First-principles data

| Formula | Space group | Theory | Bulk modulus [GPa] |
|---|---|---|---|
| CsK₂Au₃Bi₂ | R3̄m | DFT-PBEsol | 21 |
| K₃Bi₃Te₂SSe₃ | Cm | PET-MAD-S 1.6 (machine-learned potential) | 30 |
| CoBiSe | Pmn21 | PET-OMat-S (machine-learned potential) | 94 |
| CoPtSi | F4̄3m | DFT-PBEsol | 222 |
| In₄AlP₅ | I4̄m2 | DFT-PBEsol | 71 |
| MgMoCl₆ | R3̄ | DFT-PBEsol | 28 |
| Sc₃Pd₂Cu | P4/mmm | MACE-MPA-0 (machine-learned potential) | 92 |
| LiZrIrGe | F4̄3m | DFT-PBEsol | 162 |
| InAsS₄ | I4̄ | DFT-PBEsol | 18 |
| Ag₂ScBSe₄ | I4̄ | MACE-MPA-0 (machine-learned potential) | 53 |
| TiRu4Al3 | I4/mmm | DFT-HSE06 | 230 |
| Ag2HgGeTe2Se2 | C2 | MACE-MPA-0 (machine-learned potential) | 35 |